Computed values

When the (Ge<sub>Ti</sub>–Va<sub>Ti</sub>) defect complex in C54 TiSi<sub>2</sub> (lowest-energy structure on the migration pathway) is calculated with DFT-r2SCAN (remark: a rival form or path lies close; not checked against measurements), the minimum principal component of the elastic dipole tensor (positive = expansive) is -8.4 eV, the median of the three elastic dipole tensor eigenvalues (positive when the crystal tends to expand) is 1.4 eV and the highest principal component of the elastic dipole tensor, P<sub>max</sub> (positive for expansion of the host) is 9.5 eV.
We ran PW6B95-D3(BJ)//ωB97X-D3(BJ) (ωB97X-V for some structures) on the reactant complex of the gas-phase abstraction Ru(CH2CHCHCH2)(PhEt) + OH → Ru(cyclo[C(CHCH3)CHCHCHCHCH])(CH2CHCHCH2) + H2O (doublet; PhEt: ethylbenzene) (remark: not checked against measurements) and found that its 298 K enthalpy referenced to the isolated reactants is -139.4 kJ mol⁻¹.
We ran r2SCAN+rVV10 on the etch step (*Ge)3GeH + HCl(g) → (*Ge)3GeCl + H2(g) (HCl replacing H) on Ge(111), with one H on each top Ge atom (1.25 nm² cell) (remark: not checked against measurements) and found that its initial-state adsorption energy E<sub>ad</sub> (negative for binding) is -0.13 eV, its reaction energy ΔE<sub>r</sub> (free reactants → free products) is -0.74 eV, its energy of the adsorbed products relative to the separated reactants is -0.77 eV and its desorption energy E<sub>des</sub> of the volatile product is 0.03 eV.
We ran r2SCAN with HSE06 band edges on the W<sub>i</sub> defect in ferroelectric LiTaO<sub>3</sub> [R3c, #161] (remark: a lower state may be missing; an unsure finite-size correction; the guest may have taken a host atom's site; such peaks were too low in GaN) and found that its emission peak energy for radiative hole capture in charge state +5 is 1.93 eV.
When the reaction cyclo[CCHCHCHCH]* → cyclo[CCCHCHCH]* + H* on Si-terminated ZrSi2(021) (axes c < a < b) is calculated with rev-vdW-DF2 (remark: not checked against measurements), the reaction energy relative to isolated adsorbed species, without coadsorbate interactions is -0.29 eV.
When an O vacancy with added NH near the interface of amorphous HfO2 on amorphous In2O3 (2.4 Å into the amorphous In2O3 from interface 1) is calculated with DFT-r2SCAN (remark: one site in one model; a lower structure may be missing; not checked against measurements), the binding energy relative to an isolated NH radical (positive if bound) with the Fermi level at the conduction band minimum of amorphous In<sub>2</sub>O<sub>3</sub> is 1.87 eV.
When the gas-phase dissociative electron attachment e⁻ + ZrCp(OH)2 → Zr(OH)2⁻ + Cp is calculated with r2SCAN-D4//ωB97X-D3(BJ) (remark: not checked against measurements), the thermochemical threshold E<sub>th</sub>(0 K) is 4.01 eV.
When Au substituting for N in free-standing single-layer h-BN is calculated with dielectric-dependent range-separated hybrid r2SCAN (remark: such values missed their lab check), the (+/2+) level relative to the valence band maximum is 0.24 eV, the absolute (+2/+1) transition level (vacuum level = 0) is -7.60 eV, the (0/+) level relative to the valence band maximum is 2.85 eV, the absolute (+1/0) transition level (vacuum level = 0) is -4.99 eV, the (-/0) level relative to the valence band maximum is 6.42 eV and the absolute (0/-1) transition level (vacuum level = 0) is -1.42 eV.
We ran rev-vdW-DF2//r2SCAN+rVV10 on the reaction OH* + Hacac → acac* + H2O (Hacac = acetylacetone (enol)) on a-TiO<sub>2</sub> with a surface OH coverage of 4.1 per nm² (lateral cell area: 1.46 nm²) (remark: not checked against measurements; one patch of a glass that a learned potential made) and found that its ΔE<sub>rxn</sub> (separated reactants → adsorbed products) is -1.07 eV, its net reaction energy with reactants and products at infinite separation is 0.06 eV, its reaction energy from the separated reactants to the separated products, with the surface annealed is -0.35 eV and its E<sub>des</sub> of the gaseous product is 1.12 eV.
We ran PBE0-D3(BJ)/SMD//B3LYP-D4 with no outer waters on the reaction [WO<sub>2</sub>Cl(OH)(H<sub>2</sub>O)<sub>2</sub>] (distorted octahedral, S = 0) → [WO<sub>2</sub>Cl(OH)(H<sub>2</sub>O)] (trigonal bipyramidal, S = 0) in water (stoichiometry completed with H₂O(l)) (remark: not checked against measurements) and found that its ΔG°(25 °C) is 13.7 kJ mol⁻¹.
When the band of the antisymmetric Si-H stretch of SiH3 bonded to Si (one mode per cell) at the reacting site after the step SiH3Cl(g) → SiH3* + Cl* (at two bonded surface atoms (bare Si and bare Si)) on otherwise H-covered Si(110) (1.3 nm² cell) is calculated with DFT-PBEsol (remark: the product may have lower forms), the ω<sub>harm</sub> is 2146 cm-1.
We ran ωB97X-D3(BJ) on the gas-phase abstraction SiHCl3 + O → SiCl3 + OH and found that its Si–H interatomic distance for the bond that reacts in the first reactant is 1.47 angstrom, its Mayer bond order of the reacting Si-H bond in the first reactant is 0.94 and its first reactant's Hirshfeld charge on silicon is 0.35 e.